Calculated properties

Crystal & Space group & System & Theory & Remark & Result \\
\hline
FeB-type titanium monosilicide & - & J ∥ [010] on (100), single crystal, Fuchs-Sondheimer-type diffuse surfaces with p = 0 & r²SCAN + a Boltzmann size-effect model & not checked against measurements; its bulk resistivity comes from a calculation that missed its lab check & thin-film resistivity at 295 K and 5 nm thickness 47.2 μΩ·cm; thin-film resistivity at 295 K and 10 nm thickness 34.7 μΩ·cm; thin-film resistivity at 295 K and 20 nm thickness 27.5 μΩ·cm \\
Pd & Fm-3m & S trapped at a vacancy, S next to 8 Pd & r2SCAN & run without spin, though r2SCAN would give the crystal moments & d_min(S-Pd) 2.35 Å; S offset from the closest perfect-lattice Pd position (a vacancy) 0.70 Å \\
AlF/W(110) & - & in-plane cell area 1.14 nm² & r²SCAN+rVV10//rev-vdW-DF2 & not checked against measurements; lies above a mixture of thinner and denser layers in rev-vdW-DF2 & average adsorption energy per adsorbate at a coverage of 3.5 nm⁻² (negative if bound) -3.67 eV; average adsorption energy per adsorbate at a coverage of 5.3 nm⁻² (negative if bound) -3.62 eV \\
CuAl2 & I4/mcm & dissolved Pt, rich limits set by the pure elements or spontaneous vacancies, ignoring other compounds & r2SCAN & this method missed its lab check; this route is in doubt & activation energy for Al-vacancy-mediated diffusion at equilibrium under Cu-rich conditions, referenced to the most stable site 2.42 eV; equilibrium activation energy for diffusion by the Al vacancy mechanism, relative to its most stable site (Al-rich limit) 3.38 eV \\
dissociation of gaseous Lu(OH) into Lu and OH & - & - & ωB97M-V//ωB97X-D3(BJ) & not checked against measurements; an atom's spin-orbit lowering may be too small & bond strength (BDE, 0 K) 6.00 eV \\
gas-phase dissociation GeMe3(OSiMe3)⁺ → GeMe2(OSiMe3) + CH3⁺ & - & - & ωB97M-V//ωB97X-D3(BJ) & not checked against measurements & dissociation energy (T = 0 K) 4.38 eV \\
the reaction Ru(dmbd)(CO)3* → Ru(CH3C(CH)C(CH2)CH3)(CO)3* + H* on Ru(0001) precovered with 5.0 O per nm² & - & 1.59 nm² cell, dmbd: 2,3-dimethylbutadiene & harmonic transition-state theory on optB88-vdW//rev-vdW-DF2 & the same calculation in rev-vdW-DF2 missed its lab check on clean surfaces' barriers; may be too fast, as any rise to the separated fragments isn't counted & log10 k_fwd (s⁻¹) at 200 °C 4.4; log10 k_fwd (s⁻¹) at 300 °C 6.0; log10 k_fwd (s⁻¹) at 400 °C 7.1; log10 of the reactive uptake coefficient at 300 °C, excluding site blocking by the layer 0.0 \\
GaN(10-10) (initially clean) + 6.1 HCl(ads) per nm² & - & surface area of 0.99 nm² per cell & r²SCAN+rVV10 & from a provisional projection & ICOHP(H-N), mean for added H bonded to 1 N -8.62 eV; mean H-N bond order (ICOBI) for added H bonded to 1 N 0.83 \\